DFT results

Q: What does transition-state theory on r2SCAN+rVV10 (no better than guessing on published processes) give for the initial uptake of MoO2Cl2 after the inhibitor ethanol (100 Pa; a full layer wherever it stays) on bare Mo(110) versus AlN(0001), with NH2 on three in four of the top Al atoms and NH3 on the rest (precursor at 10 Pa) (remark: this method missed its lab check on sticking probabilities; first steps on ideal surfaces, not a film's selectivity; the limits are for a further step that takes 1 s or no time; this approach missed its lab check on selectivity; uptake on AlN is rough; uptake on Mo(110) is rough)?
A: The lower limit of log10 of the uptake rate on Mo(110) over that on AlN (250 °C) is 2.1, the lower limit of log10 of the uptake rate on Mo(110) over that on AlN (400 °C) is 2.9, the lower limit of log10 of the uptake rate on Mo(110) over that on AlN (550 °C) is 3.4, the upper limit of log10 of the uptake rate on Mo(110) over that on AlN (250 °C) is 5.4, the upper limit of log10 of the uptake rate on Mo(110) over that on AlN (400 °C) is 5.5 and the upper limit of log10 of the uptake rate on Mo(110) over that on AlN (550 °C) is 5.5.